Simulation summary

DFT-r2SCAN gives nitrogen at the coincidence-lattice interface of copper (111) with the oxygen-terminated (0001) face of α-quartz SiO2 (most compressed Cu site, solute density 1/0.66 nm⁻², coincidence cell 4:1, twist 0°, ε(SiO2) = 2.8%, 2.8%) (remark: not checked against measurements; an idealized interface, with no sites tried inside the SiO2; the solute relaxes over 1 Å off that site) a segregation energy from an interstitial site in bulk Cu (negative if bound) of 0.14 eV.
DFT-PBEsol gives C at the fcc Cu Σ13 (510)[001] symmetric tilt boundary (areal solute density 1/0.98 nm⁻²) (remark: the same calculation in r2SCAN missed its lab check) a segregation energy from an interstitial site in bulk Cu (negative if bound) (most stable site) of -0.98 eV.
DFT-r2SCAN gives oxygen at the coincidence-lattice interface between Cu(111) and the Al-terminated (0001) face of wurtzite-structure AlN (interfacial solute density of one atom per 0.72 nm², 13:9 surface cells in coincidence at 13.9°, AlN side strained by -2.2% and -2.2%) (remark: not checked against measurements; an idealized interface, with no sites tried inside the AlN) a segregation energy from an interstitial site in bulk Cu (negative if bound) (most stable site) of -2.54 eV.
DFT-r2SCAN gives interfacial O in the Cu(111)/Si3N4(0001) coincidence interface (beta polymorph of Si3N4) (on the most open Cu position, 1 solute per 0.50 nm², 9:1 surface-cell ratio, 0° in-plane rotation, Si3N4 under -0.3% and -0.3% strain) (remark: not checked against measurements; an idealized interface, with no sites tried inside the Si3N4) a segregation energy from an interstitial site in bulk Cu (negative if bound) of -0.48 eV.
DFT-r2SCAN predicts that C at the coincidence interface of Cu(111) with C-terminated 3C-SiC(-1-1-1) (Cu replaced by a solute atom 0.5 Å from the interface, coverage one solute per 0.72 nm², 13 and 9 surface cells matched, relative rotation 13.9°, SiC strained -1.4% and -1.4%) (remark: not checked against measurements; an idealized interface, with no sites tried inside the SiC; the solute relaxes over 1 Å off that site) has a segregation energy from an interstitial site in bulk Cu (negative if bound) of -0.18 eV.
DFT-r2SCAN predicts that H solute at the Cu(111)∥bcc-Ta(110) CSL interface (solute coverage 1 atom per 0.78 nm², 14:10 coincidence cell, 10.2° rotation, Ta strained 3.1% and -2.7%) (remark: not checked against measurements; an idealized interface, with no sites tried inside the Ta) has a segregation energy from an interstitial site in bulk Cu (negative if bound) (most stable site) of -0.78 eV.
RPBE+D4 predicts that B at the CSL interface of Cu(111) with two graphene layers (area per solute 0.66 nm², commensurate at 12:13 surface cells, twist angle of 16.1°, in-plane strains of -1.5% and -1.5% in the graphene) (remark: not checked against measurements; an idealized interface, with no sites tried inside the graphene) has a segregation energy from an interstitial site in bulk Cu (negative if bound) (most stable site) of -0.52 eV.
r2SCAN+rVV10 predicts that C at the coherent interface of Cu(111) with two sheets of h-BN (substituting on the most open Cu site, one solute atom per 0.66 nm², matched at 1:1 surface cells, rotated by 0°, BN strained by 0.7% and 0.7%) (remark: not checked against measurements; an idealized interface, with no sites tried inside the BN) has a segregation energy from an interstitial site in bulk Cu (negative if bound) of 0.37 eV.
DFT-r2SCAN gives O segregant at the N-terminated Cu(111)/WC-type TaN(0001) coincidence interface (Cu replaced by a solute atom 2.8 Å from the interface, coverage one solute per 0.66 nm², 4 and 3 surface cells matched, relative rotation 30°, TaN strained -0.6% and -0.6%) (remark: not checked against measurements; an idealized interface, with no sites tried inside the TaN) a segregation energy from an interstitial site in bulk Cu (negative if bound) of 0.15 eV.
DFT-r2SCAN predicts that O at the coincidence interface of Cu(111) with Ru(0001) (substituting for Cu 0.3 Å from the interface plane, one solute atom per 0.72 nm², matched at 13:12 surface cells, rotated by 16.1°, Ru strained by -2.7% and -2.7%) (remark: not checked against measurements; an idealized interface, with no sites tried inside the Ru; the solute relaxes over 1 Å off that site) has a segregation energy from an interstitial site in bulk Cu (negative if bound) of -0.49 eV.
DFT-PBEsol gives O segregated to the coincidence interface between Cu(111) and Ti(0001) (solute coverage 1 atom per 0.66 nm², 4:3 coincidence cell, 30° rotation, Ti strained -0.6% and -0.6%) (remark: not checked against measurements; an idealized interface, with no sites tried inside the Ti) a segregation energy from an interstitial site in bulk Cu (negative if bound) (most stable site) of -4.73 eV.
DFT-r2SCAN gives C at the Cu/TiN coincidence phase boundary with (111) planes facing each other and N-terminated TiN (interfacial solute density of one atom per 0.66 nm², 4:3 surface cells in coincidence at 30°, TiN side strained by -2.4% and -2.4%) (remark: not checked against measurements; an idealized interface, with no sites tried inside the TiN) a segregation energy from an interstitial site in bulk Cu (negative if bound) (most stable site) of -0.05 eV.